First-principles data

Task: estimate the DFT-HSE06 result for MoAl (P4/nmm) (remark: doubtful: it includes the strain energy of another functional's geometry).
Answer: formation enthalpy -0.26 eV/atom

Task: estimate the DFT (LDA) result for Ti2Ni2GeSi (Pmc21) (remark: doubtful: it includes the strain energy of another functional's geometry).
Answer: formation enthalpy -0.80 eV/atom

Task: estimate the MACE-MPA-0 (machine-learned potential) result for PdRh$_{3}$ (I4/mmm).
Answer: formation enthalpy 0.07 eV/atom

Task: estimate the vdW-DF3-opt2 result for GaAlB2N4 (P3m1).
Answer: formation enthalpy -0.86 eV/atom